Task: estimate the r2SCAN meta-GGA result for a Ga atom (bonded to 4 O; 2.68 Å from the defect) at interstitial H (charge +1; as a hydroxyl; nearest metals Zn at 2.4 Å, Zn at 2.5 Å, In at 2.7 Å, Ga at 2.7 Å and Zn at 2.8 Å) in amorphous InGaZnO4 quenched at 3 K/ps (remark: not checked against measurements; a learned potential made the glass; includes a lasting rearrangement of the glass; without the cell's charged background, about 0.2 eV higher per unit of positive charge; with the core hole its sign may differ).
Answer: initial-state contribution to the Ga 1s binding energy shift from the average over Ga atoms in the defect-free film 0.28 eV and initial-state ΔBE(Ga 1s) vs. the same atom without the defect -0.01 eV